First-principles data

Q: What does r2SCAN give for Cu5Rh3 (R-3m)?
A: The mean Bader charge (Rh) is -0.26 e and the mean Bader charge (Cu) is 0.16 e.

Task: estimate the r2SCAN+rVV10 result for Bi5O7F (P-1).
Answer: mean Bader charge (Bi) 1.90 e, mean Bader charge (O) -1.24 e and mean Bader charge (F) -0.83 e

Q: What does r2SCAN give for AgSc6C3 (P21/m)?
A: The mean Bader charge (Sc) is 1.49 e, the mean Bader charge (Ag) is -1.81 e and the mean Bader charge (C) is -2.38 e.

Q: What does r2SCAN give for Rh2In2O7 (Fd-3m)?
A: The mean Bader charge (In) is 1.97 e, the mean Bader charge (Rh) is 1.69 e and the mean Bader charge (O) is -1.05 e.

Q: What does r2SCAN+rVV10 give for Cu2CdGeTe2Se2 (Fmm2)?
A: The mean Bader charge (Cu) is 0.32 e, the mean Bader charge (Cd) is 0.68 e, the mean Bader charge (Ge) is 0.68 e, the mean Bader charge (Te) is -0.35 e and the mean Bader charge (Se) is -0.65 e.

Task: estimate the r2SCAN result for HfZr5Ru6 (Immm).
Answer: mean Bader charge (Hf) 1.55 e, mean Bader charge (Zr) 1.56 e and mean Bader charge (Ru) -1.56 e

Task: estimate the r2SCAN result for Cu3Y2Si (Fmmm).
Answer: mean Bader charge (Y) 1.72 e, mean Bader charge (Cu) -0.80 e and mean Bader charge (Si) -1.05 e

Q: What does r2SCAN give for Ta4BAs (P4/mcc)?
A: The mean Bader charge (Ta) is 0.70 e, the mean Bader charge (B) is -1.53 e and the mean Bader charge (As) is -1.26 e.